[HSE06 on r²SCAN geometries] HfO₂(1̄11) (monoclinic phase), bare surface modified by O → S exchange at 6.9 nm⁻², recoil ejection of Hf from the surface, kick along the outward normal to the Hf atom, which has 5 Hf-S bonds to the surface and lies 1.21 Å below the highest atom, 1.31 nm² cell at 0 K (remark: not checked against measurements): unrelaxed removal energy of neutral Hf (all atoms fixed) = 16.41 eV